Computed values

| compound | method | remark | work function of the parted electrode [eV] |
|---|---|---|---|
| largely disordered Ru3Sr on amorphous Al2O3 with 7 O/nm² between them | r²SCAN | a learned potential made the glass | 2.688 |